Simulation summary

According to r2SCAN meta-GGA, EuIr2P2 in P3_221, trigonal has a phonon contribution to the Helmholtz free energy (T = 50 K) of 39 meV atom⁻¹, a phonon contribution to the Helmholtz free energy (T = 100 K) of 36 meV atom⁻¹, a phonon contribution to the Helmholtz free energy (T = 200 K) of 18 meV atom⁻¹, a phonon contribution to the Helmholtz free energy (T = 298 K) of -10 meV atom⁻¹, a phonon contribution to the Helmholtz free energy (T = 600 K) of -135 meV atom⁻¹ and a phonon contribution to the Helmholtz free energy (T = 1000 K) of -360 meV atom⁻¹.
At the r²SCAN+rVV10 level, GdTe3 in Cmcm shows a net magnetization of 0.00 μB/atom.